We ran WC on orthorhombic nickel germanide [Pnma, no. 62] ((001) biaxial strain, ε = -1%) and found that its DOS within ~0.2 eV of E_F is 0.314 states/eV per atom.
We ran DFT (PBE) on TaNbCo6 [P4/mmm] (at 8 GPa) and found that its DOS within ~0.2 eV of E_F is 0.940 states/eV per atom.
We ran DFT (PBEsol) on trigonal MnZnO2 [P3m1, no. 156] ((0001) biaxial strain, ε = +3%) and found that its DOS within ~0.2 eV of E_F is 0.121 states/eV per atom, its spin polarization near E_F is 78.60 %, its largest atomic spin magnetic moment is 4.352 μ_B, its energy relative to the unstrained structure is 10.04 meV/atom and its half-trace of the in-plane stress tensor (compression negative) is 4.317 GPa.
When BaTi2HfO6 [R32] (on the lattice of BaSc2HfO6) is calculated with DFT (PBEsol), the DOS within ~0.2 eV of E_F is 0.365 states/eV per atom, the spin polarization near E_F is 55.93 % and the largest atomic spin magnetic moment is 0.706 μ_B.
We ran SCAN on trigonal platinum monogermanide [P-3m1, no. 164] (at the lattice parameters of SnGe) and found that its DOS within ~0.2 eV of E_F is 0.474 states/eV per atom.
We ran DFT (PBE) on a 2D slab of PdTa2S4Se2 and found that its DOS within ~0.2 eV of E_F is 0.147 states/eV per atom.
When orthorhombic LiSrNb2O6 [Cmmm, no. 65] is calculated with LAK, the DOS within ~0.2 eV of E_F is 0.188 states/eV per atom.
When HfPtSSe3 [P3m1] (+3% shear strain between [11-20] and [0001]) is calculated with PBE+D3(BJ), the DOS within ~0.2 eV of E_F is 0.109 states/eV per atom, the energy relative to the unstrained structure is 1.114 meV/atom and the τ is 0.536 GPa.
When a 2D slab of Sc4COCl4 is calculated with DFT (r2SCAN), the DOS within ~0.2 eV of E_F is 0.296 states/eV per atom.
When orthorhombic InGaNAs [Pmm2, no. 25] is calculated with DFT (PBE), the DOS within ~0.2 eV of E_F is 0.243 states/eV per atom and the mean carrier speed at the Fermi energy is 5.123 10⁵ m/s.
We ran DFT (PBEsol) on CuInSe2 [I41/amd] and found that its DOS within ~0.2 eV of E_F is 0.497 states/eV per atom and its structural energy difference relative to the I-42d form is 159.1 meV/atom.
When CsCl-type SiRu [Pm-3m] (+1.6% biaxial strain in the (001) plane, other dimensions held) is calculated with AM05, the DOS within ~0.2 eV of E_F is 0.123 states/eV per atom, the energy relative to the unstrained structure is 12.62 meV/atom and the half-trace of the in-plane stress tensor (compression negative) is 9.833 GPa.
When rhombohedral Mg2CuHgO4 [R3m, no. 160] is calculated with DFT-LDA, the DOS within ~0.2 eV of E_F is 0.248 states/eV per atom, the spin polarization near E_F is -82.00 % and the largest atomic spin magnetic moment is 0.544 μ_B.
We ran DFT (r2SCAN) on trigonal CrMoN2 [P-3m1, no. 164] ([1-100] axis strained uniaxially by +2.25%) and found that its DOS within ~0.2 eV of E_F is 0.643 states/eV per atom and its mean carrier speed at the Fermi energy is 4.492 10⁵ m/s.
We ran MS2 on In2LiGe [F-43m] (remark: doubtful) and found that its DOS within ~0.2 eV of E_F is 0.538 states/eV per atom and its mean carrier speed at the Fermi energy is 7.940 10⁵ m/s.
We ran DFT (PBE) on cubic gold [Fm-3m, no. 225] and found that its DOS within ~0.2 eV of E_F is 0.293 states/eV per atom, its mean carrier speed at the Fermi energy is 13.28 10⁵ m/s, its isotropic shear modulus μ (Hill approximation) is 19.65 GPa, its Young's modulus (Voigt–Reuss–Hill average) is 56.31 GPa, its second-order elastic constant C11 is 154.7 GPa and its second-order elastic constant C12 is 132.0 GPa. Measurements on it find a shear modulus of 27 GPa (fcc), a Young's modulus of 80 GPa, a C11 of 186 GPa (fcc, single crystal, 298 K) and a C12 of 157 GPa (fcc).
When hexagonal LaPt5 [P6/mmm, no. 191] is calculated with DFT (PBE) (remark: doubtful), the DOS within ~0.2 eV of E_F is 0.626 states/eV per atom.
When cubic RbTl2Bi [Fm-3m, no. 225] ((001) biaxial strain, ε = +0.8%) is calculated with DFT (PBE), the DOS within ~0.2 eV of E_F is 0.181 states/eV per atom, the mean carrier speed at the Fermi energy is 5.614 10⁵ m/s, the energy relative to the unstrained structure is 0.211 meV/atom and the half-trace of the in-plane stress tensor (compression negative) is 0.172 GPa.
When WCr2N3 [P-6m2] is calculated with rSCAN, the DOS within ~0.2 eV of E_F is 0.701 states/eV per atom.
When orthorhombic Ru3Co [Pmm2, no. 25] (at the lattice parameters of Ru3Ir) is calculated with vdW-DF2, the DOS within ~0.2 eV of E_F is 1.357 states/eV per atom, the spin polarization near E_F is -0.15 % and the largest atomic spin magnetic moment is 1.272 μ_B.
We ran SCAN on tetragonal Li2SrGa2 [I4/mmm, no. 139] (+3% biaxial (001) strain at constant perpendicular cell length) and found that its DOS within ~0.2 eV of E_F is 0.302 states/eV per atom, its energy relative to the unstrained structure is 7.527 meV/atom and its half-trace of the in-plane stress tensor (compression negative) is 1.870 GPa.
When TiWCoAl5 [P4/mmm] is calculated with DFT (PBE), the DOS within ~0.2 eV of E_F is 0.712 states/eV per atom, the isotropic shear modulus μ (Hill approximation) is 68.68 GPa, the Young's modulus (Voigt–Reuss–Hill average) is 177.0 GPa, the second-order elastic constant C11 is 190.8 GPa, the second-order elastic constant C12 is 151.2 GPa and the second-order elastic constant C13 is 84.36 GPa.
When monoclinic TaNb4N5 [Cm, no. 8] (+3% biaxial (001) strain at constant perpendicular cell length) is calculated with DFT (PBEsol), the DOS within ~0.2 eV of E_F is 0.091 states/eV per atom, the energy relative to the unstrained structure is 45.99 meV/atom and the half-trace of the in-plane stress tensor (compression negative) is 21.88 GPa.
When hexagonal Ti3Co3Ge2Si [P-6, no. 174] is calculated with DFT-LDA, the DOS within ~0.2 eV of E_F is 0.798 states/eV per atom.